* methylated a-SiO₂ (SiOCH model) with 2.8 Si-CH₃ and 1.4 OH per nm², reaction O-H* + SiH3(NiPr2) → O-SiH3* + HNiPr2 (SiH3(NiPr2) = (diisopropylamino)silane), 1.45 nm² surface unit cell, gas-phase pressure of 10 Pa: transition-state theory on rev-vdW-DF2//r²SCAN+rVV10 (remark: this method missed its lab check on sticking probabilities; one patch of a glass that a learned potential made; the slab may have a lower form) log10 of the net rate per site in s⁻¹ at 150 °C, ignoring competing reactions 0.7, log10 of the net rate per site in s⁻¹ at 250 °C, ignoring competing reactions 0.0, log10 of the net rate per site in s⁻¹ at 350 °C, ignoring competing reactions -0.4, log10 of the net rate per site in s⁻¹ at 450 °C, ignoring competing reactions -0.8